1. m-hafnium oxide, complex formed by interstitial oxygen and substitutional titanium on the hafnium site, charge +1, spin 1/2, about C1 symmetry, nucleus: Hf with 8 O at 2.04 to 2.75 Å, 2.75 Å from the atom with the most spin: DD-PBE0 on HSE06 geometries N↑ − N↓ in the atom's Voronoi cell -0.003 electrons
2. 4H-silicon carbide, complex formed by substitutional magnesium on the silicon site and substitutional arsenic on the silicon site, 4H polytype, charge 0, spin 1/2, on the quasi-cubic site of Si and the quasi-cubic site of Si, about C1 symmetry, nucleus: Si with 4 C at 1.85 to 1.89 Å, 1.85 Å from the atom with the most spin, the lower in isotropic coupling's size of 2 such: r2SCAN on HSE06 geometries N↑ − N↓ in the atom's Voronoi cell 0.001 electrons